First-principles data

Compound  Space group  Functional  Remark  Energy of mixing from MgScRhPt and MgTiRhPt in the P-42m structure [meV/atom]
Mg₂ScTiRh₂Pt₂  #111  r²SCAN  doubtful: the cell and its end members may not have kept one structure  12.07